Calculated properties

crystal  symmetry  case  method  Hf-site substitutional solution enthalpy of Tc [eV]  enthalpy of solution of Tc substituting for Hf at the solubility limit [eV]  change in supercell volume on replacing one hafnium atom with technetium [Å^3]
rock-salt HfN  No. 225  isolated Tc impurity  r²SCAN  2.39  2.59  -2.6